With HSE06 ΔSCF, we obtain for an N atom (bonded to 1 Si at 1.88 Å and 3 Ga at 1.91 to 1.97 Å; bonded to the added Si; 1.5 Å into the GaN from the interface at the Ga face (0001) of GaN) at a Ga dangling bond (backed by three N) with Si in place of the Ga (charge 0; 0.6 Å into the GaN from the interface at the Ga face (0001) of GaN) in a stack of GaN/SiO2 heterostructure formed on the polar surfaces of GaN (remark: atoms' shifts narrowly missed their lab check; one small model of the interface) a ΔE_B(N 1s) relative to the same atom in the defect-free system of 0.10 eV.